Computed values

[r2SCAN on HSE06 geometries] 4H-silicon carbide, As substitutional on Si neighboring a Ti substitutional on Si (As_Si–Ti_Si), 4H polytype, charge 0, spin 1/2, on the hexagonal site of Si and the quasi-cubic site of Si, about Cs symmetry, nucleus: C with 2 Si at 1.86 Å, 1 As at 1.89 Å and 1 Ti at 2.13 Å, 2.13 Å from the atom with the most spin (remark: in a test radical the isotropic part was over 25% off the all-electron value): isotropic ¹³C hyperfine coupling a = -10.3 MHz, axial ¹³C hyperfine coupling b (A∥ = a + 2b) = 0.94 MHz
[HSE06 hybrid DFT] cubic diamond (carbon), substitutional Mn impurity, charge 0, spin 1/2, about D2d symmetry, nucleus: C with 4 C at 1.53 to 1.55 Å, 3.92 Å from the atom with the most spin, mean of 8 alike: isotropic ¹³C hyperfine coupling a = -1.91 MHz, axial ¹³C hyperfine coupling b (A∥ = a + 2b) = -0.16 MHz, net spin on the atom (in its Voronoi cell) = -0.002 electrons, net p spin on the atom (in its PAW sphere) = -0.002 electrons